CaSnO$_3$ (calcium tin oxide) in Pnma, orthorhombic by DFT-LDA => ΔH$_f$ -2.68 eV atom⁻¹
ScGaAl$_2$P$_4$(110) surface in P4/mmm, tetragonal, t$_{film}$ = 12.9 Å by DFT-LDA => computed E$_{gap}$ 0.00 eV
SnGeSTe in R3m, P substituting for S, 14.3% P by r2SCAN meta-GGA => cell length a 4.074 Å, c-axis length 22.35 Å, average bond length at the dopant site (6 nearest neighbors) 2.801 Å, volume change per atom -0.556 %
SnGe$_4$Si in P3m1, trigonal, Ge$_\text{Si}^{0}$ defect, supercell size: 24 atoms by r2SCAN meta-GGA => mean density of states in a window of roughly ±0.4 eV centred on E$_F$ 0.053 states/eV per atom
HgSnCO(11$\bar{2}$0) surface in R3m, rhombohedral, t$_{film}$ = 14.5 Å by r2SCAN meta-GGA => computed direct gap E$_g$,dir 0.347 eV
ZrSi2 in Cmcm, Ga substituting for Si (next to 4 Si and 4 Zr), under +1.2% of biaxial strain in the (001) plane, 1 in 20 by DFT (PBE) => cell length a 3.750 Å, unit-cell parameter b 14.98 Å, c-axis length 3.659 Å, average bond length at the dopant site (8 nearest neighbors) 2.764 Å, volume change per atom 0.164 %
CaAl$_2$Si$_2$(11$\bar{2}$0) surface in P$\bar{3}$m1, trigonal, t$_{film}$ = 8.3 Å by DFT (PBEsol) => computed direct gap E$_g$,dir 0.816 eV
ZrPI in P3m1, trigonal by PBE+D3(BJ) => ΔH$_f$ -0.97 eV atom⁻¹